Computed values

Calculations on ordered PtSe1.5Te0.5 (P-3m1) ((0001)-plane biaxial strain: -2%) with r2SCAN+D3(BJ) yield a lattice parameter a of 3.746 angstrom, a lattice constant c of 21.72 angstrom, a ρ of 9.493 g cm⁻³, a mean nearest-neighbour distance of 2.550 angstrom, a smallest first-neighbour distance of platinum of 2.518 angstrom and a longest Pt–X distance (X = first-shell neighbor) of 2.646 angstrom.